DFT results

* a free-standing (001) film of 6 cation layers cut from monoclinic (P21/c) ZrO2, with 1 HCl taken up on each face per 27 Å² cell: r2SCAN+rVV10 (remark: not checked against measurements; sensitive to the arrangement of H) effective coordination number (ECoN) of cation layer 1 from the higher-vacuum-level surface 5.5, effective coordination number (ECoN) of cation layer 2 from the higher-vacuum-level surface 6.7, effective coordination number (ECoN) of cation layer 3 from the higher-vacuum-level surface 6.7, effective coordination number (ECoN) of cation layer 4 from the higher-vacuum-level surface 6.7, effective coordination number (ECoN) of cation layer 5 from the higher-vacuum-level surface 6.7, effective coordination number (ECoN) of cation layer 6 from the higher-vacuum-level surface 5.5